DFT results

crystal & space group & functional & result \\
\hline
lead polonide & F$\bar{4}$3m, No. 216 & HSE06 hybrid DFT & theoretical band gap 0.6 eV \\
Be$_{4}$Se$_{3}$S & Amm2, No. 38 & DFT (PBEsol) & volume 17 Å³/atom \\